Q: What does HSE06 hybrid DFT give for Ti(Hf)–Mg(Hf) in monoclinic hafnia (space group No. 14) (charge -1, spin 1/2, about C1 symmetry, nucleus: O with 1 Mg at 2.16 Å and 2 Hf at 2.17 to 2.23 Å, with the most spin) (remark: this charge is never the stable one)?
A: The isotropic ¹⁷O hyperfine coupling a is -44.6 MHz, the axial ¹⁷O hyperfine coupling b (A∥ = a + 2b) is -126 MHz, the quadrupole coupling eQVzz/h of ¹⁷O is -14.7 MHz, the field-gradient asymmetry η is 0.08, the net spin on the atom (in its Voronoi cell) is 0.852 electrons and the net s spin on the atom (in its PAW sphere) is 0.012 electrons.